First-principles data

According to r2SCAN+rVV10, C34H26F2N10O4Pd [P-1] has a formation energy of -0.02 eV/atom.
According to r2SCAN+rVV10, Th2OsBr2 [R-3m] has a formation energy of -1.25 eV/atom.
According to r2SCAN meta-GGA, MgNi2In2 [P21/m] has a formation energy of -0.16 eV/atom.
At the r2SCAN meta-GGA level, Mo6AlSi [Pm-3] shows a formation energy of -0.30 eV/atom.